DFT results

Q: What does DFT (PBEsol) give for Lu2FeCoC2 in Pmmm?
A: The enthalpy of formation is -0.33 eV per atom.

Task: estimate the DFT (r2SCAN) result for BiZnNa in P4/nmm, #129.
Answer: enthalpy of formation -0.28 eV per atom

Q: What does r2SCAN+U+rVV10 give for AgFeO(SeO3) in Pnma?
A: The enthalpy of formation is -0.95 eV per atom.

Q: What does DFT (r2SCAN) give for WIn2N4 in Pmn21, #31 (treated as non-magnetic)?
A: The enthalpy of formation is -0.15 eV per atom.

Task: estimate the r2SCAN+U result for V2Fe4PbO12 in R3m, #160.
Answer: enthalpy of formation -1.88 eV per atom

Q: What does DFT (r2SCAN) give for BaGe2O4 in P21/c, #14?
A: The enthalpy of formation is -2.12 eV per atom.

Q: What does DFT (r2SCAN) give for HfNiYN3 in P4/nmm, #129?
A: The enthalpy of formation is -1.08 eV per atom.

Q: What does r2SCAN+U give for NiCa4O5 in Pmma, #51?
A: The enthalpy of formation is -2.84 eV per atom.